Calculated properties

a-InGaZnO4 (cooling rate 3 K/ps), O atom (bonded to 4 In at 2.21 to 2.28 Å), melt-quench model no. 7, without defects by r2SCAN with semicore states (remark: such values missed their lab check; a learned potential made the glass) -> ¹⁷O quadrupolar coupling constant C_Q 2.56 MHz